Calculated properties

When a 6-layer MoS2 film with stacking AbA BcB CaC BcB CaC AbA, lettered from the bottom (stacking listed bottom to top, anions in uppercase) is calculated with LDA (remark: not checked against measurements), the Δz between the facing atomic planes of layers 1 and 2 (bottom layer = 1) is 2.889 Å, the Δz between the facing atomic planes of layers 2 and 3 (bottom layer = 1) is 2.894 Å, the Δz between the facing atomic planes of layers 3 and 4 (bottom layer = 1) is 2.897 Å, the Δz between the facing atomic planes of layers 4 and 5 (bottom layer = 1) is 2.896 Å and the Δz between the facing atomic planes of layers 5 and 6 (bottom layer = 1) is 2.890 Å. We ran r²SCAN+rVV10 on a 3-layer stack of α-In2Se3 (fourfold side down) in AbBcA CaAbC BcCaB stacking (stacking listed bottom to top, anions in uppercase) (remark: rough, as the gap is nearly or fully closed) and found that its Δz between the facing atomic planes of layers 1 and 2 (bottom layer = 1) is 3.133 Å and its Δz between the facing atomic planes of layers 2 and 3 (bottom layer = 1) is 3.134 Å. We ran LDA on a 6-layer stack of WS2 in AbA BcB AbA CaC AbA BcB stacking (sites lettered from the bottom, anions in capitals) (remark: not checked against measurements) and found that its Δz between the facing atomic planes of layers 1 and 2 (bottom layer = 1) is 2.934 Å, its Δz between the facing atomic planes of layers 2 and 3 (bottom layer = 1) is 2.940 Å, its Δz between the facing atomic planes of layers 3 and 4 (bottom layer = 1) is 2.944 Å, its Δz between the facing atomic planes of layers 4 and 5 (bottom layer = 1) is 2.942 Å and its Δz between the facing atomic planes of layers 5 and 6 (bottom layer = 1) is 2.934 Å. When a 4-layer stack of WSi2N4 in AbBcBbA BcCaCcB CaAbAaC BcCaCcB stacking (stacking listed bottom to top, anions in uppercase) is calculated with LDA (remark: not checked against measurements), the Δz between the facing atomic planes of layers 1 and 2 (bottom layer = 1) is 3.000 Å, the Δz between the facing atomic planes of layers 2 and 3 (bottom layer = 1) is 2.998 Å and the Δz between the facing atomic planes of layers 3 and 4 (bottom layer = 1) is 3.000 Å.